First-principles data

PBE+D3(BJ) run on Si2N2O (space group Cmc21), -1.5% biaxial strain in the (010) plane finished: conduction-band effective mass = 0.88 m0